compound & system & method & remark & log10 of the equilibrium fractional coverage by the intact molecule at 250 °C, ignoring reactions \\
\hline
methyl-functionalized amorphous SiO2 (model of SiOCH) with 2.8 Si-CH3/nm² and 1.4 OH/nm² & RuO4 adsorbed on a full inhibitor layer of 1,3-dimethylimidazol-2-ylidene (bound by IMe + H* → C5H9N2*; 0.7 per nm²), lateral cell area 1.45 nm², under 10 Pa of gas & transition-state theory on HSE06-D3(BJ)//r2SCAN+rVV10 & not checked against measurements; one patch of a glass that a learned potential made; the slab may have a lower form; with estimated vibrations & -7.6 \\